Calculated properties

| crystal | system | theory | defect formation energy of the -2 charge state for E_F at the valence band edge [eV] | defect formation energy of the -3 charge state for E_F at the valence band edge [eV] | defect formation energy of the -4 charge state for E_F at the valence band edge [eV] |
|---|---|---|---|---|---|
| β-Lu₂Si₂O₇ | V_Si defect, growth conditions giving the lowest defect formation energy | r²SCAN with HSE06 band edges | 12.73 | 16.86 | 20.63 |